Calculated properties

| Formula | Space group | System | Method | Remark | Result |
|---|---|---|---|---|---|
| LaIn2BiSe4 | P2/m | -1.2% equibiaxial strain in (010) | MACE-MPA-0 (machine-learned potential) | - | strain energy E_s 1.711 meV/atom; avg. in-plane stress (+ = tension) -0.737 GPa |
| CdZn4Se3Te2 | Cm | +0.8% equibiaxial strain in (001) | SevenNet-0 (machine-learned potential) | - | strain energy E_s 0.619 meV/atom; avg. in-plane stress (+ = tension) 0.456 GPa |
| Ru3Ni2Cu | P4mm | -2.25% equibiaxial strain in (001) | PET-OMAD-S (machine-learned potential) | - | strain energy E_s 12.23 meV/atom; avg. in-plane stress (+ = tension) -7.563 GPa |
| TiNbSi4 | C2/m | (001) biaxial strain, ε_∥ = +3%, ε_⊥ = 0 | MACE-MPA-0 (machine-learned potential) | - | strain energy E_s 27.04 meV/atom; avg. in-plane stress (+ = tension) 9.320 GPa |
| SbS | P-3m1 | (0001) biaxial strain, ε_∥ = +1%, ε_⊥ = 0 | PET-OMat-S+D3(BJ) (machine-learned potential) | - | strain energy E_s 1.754 meV/atom; avg. in-plane stress (+ = tension) 1.108 GPa |
| CuAu-ordered copper indium sulfide | P-4m2 | +1% axial strain in the [110] direction | MS2 | - | strain energy E_s 0.234 meV/atom; uniaxial normal stress (compression negative) 0.416 GPa |
| Sr4Ca2SnGeSe8 | C2/m | sheared by +2.4% between the [001] and [010] axes | r2SCAN | - | strain energy E_s 2.499 meV/atom; shear stress τ 1.177 GPa |
| SnSeTe | - | isolated sheet, both in-plane lattice constants changed by +2% | LDA | - | strain energy E_s 3.790 meV/atom; average in-plane stress (tensile positive) 1.827 N/m |
| SrMg2Ag4 | I4/mmm | +3% uniaxial strain along [110], other dimensions held | PBEsol | - | strain energy E_s 5.629 meV/atom; uniaxial normal stress (compression negative) 2.860 GPa |
| In4Al3Sb2As5 | R3m | -1.6% biaxial strain in the (10-10) plane | PET-OMat-S (machine-learned potential) | - | strain energy E_s 4.660 meV/atom; avg. in-plane stress (+ = tension) -1.621 GPa |
| Ir7RhNi2 | P3m1 | +3% axial strain in the [0001] direction | r2SCAN | doubtful | strain energy E_s 14.20 meV/atom |
| K2ZrTiO6 | Cm | -0.8% axial strain in the [100] direction | r2SCAN | - | strain energy E_s 0.282 meV/atom; uniaxial normal stress (compression negative) -0.849 GPa |
| MgCdSeTe | R3m | (10-10) biaxial strain, ε_∥ = +2%, ε_⊥ = 0 | r2SCAN | - | strain energy E_s 6.853 meV/atom; avg. in-plane stress (+ = tension) 1.834 GPa |
| In3AuAl3Ge2 | P-62m | (10-10) biaxial strain, ε_∥ = +2.4%, ε_⊥ = 0 | MACE-MPA-0 (machine-learned potential) | - | strain energy E_s 8.247 meV/atom; avg. in-plane stress (+ = tension) 2.467 GPa |
| V3Cr5 | P4/mmm | -1% equibiaxial strain in (110) | SevenNet-0 (machine-learned potential) | - | strain energy E_s -0.031 meV/atom; avg. in-plane stress (+ = tension) 0.442 GPa |
| HfTiGe2O8 | I-4 | -1.6% equibiaxial strain in (001) | rSCAN | - | strain energy E_s 8.967 meV/atom; avg. in-plane stress (+ = tension) -8.862 GPa |
| Al2TeS4 | C2/m | sheared by +4.5% between the [010] and [100] axes | SevenNet-l3i5+D3(BJ) (machine-learned potential) | doubtful: it relaxed to a cell whose proportions differ from the given one's by over 8% | strain energy E_s 1.217 meV/atom; shear stress τ 0.378 GPa |
| tetragonal strontium stannate | - | (001) biaxial strain, ε_∥ = +3%, ε_⊥ = 0 | r2SCAN | - | strain energy E_s 23.96 meV/atom; avg. in-plane stress (+ = tension) 9.317 GPa |
| CuAl8 | I4/mmm | (001) biaxial strain, ε_∥ = +2%, ε_⊥ = 0 | EAM (force field) | - | strain energy E_s 6.486 meV/atom; avg. in-plane stress (+ = tension) 3.042 GPa |
| V2Rh3Pt | Cmmm | sheared by +1.5% between the [010] and [001] axes | MACE-MPA-0 (machine-learned potential) | - | strain energy E_s 1.174 meV/atom; shear stress τ 1.777 GPa |
| W10O29 | P2/m | sheared by +2.4% between the [001] and [010] axes | PET-OMat-S (machine-learned potential) | doubtful: the cell isn't fully relaxed | strain energy E_s 1.682 meV/atom; shear stress τ 1.545 GPa |
| tantalum carbide | P-62m | -3% equibiaxial strain in (10-10) | MACE-MPA-0 (machine-learned potential) | - | strain energy E_s 23.13 meV/atom; avg. in-plane stress (+ = tension) -10.28 GPa |
| MnFe2MgN | P4/mmm | +2% equibiaxial strain in (001) | SOGGA | - | strain energy E_s 9.890 meV/atom; avg. in-plane stress (+ = tension) 6.869 GPa |
| K2SrCd2Te4 | C2/m | -2.4% equibiaxial strain in (010) | r2SCAN | - | strain energy E_s 5.782 meV/atom; avg. in-plane stress (+ = tension) -0.994 GPa |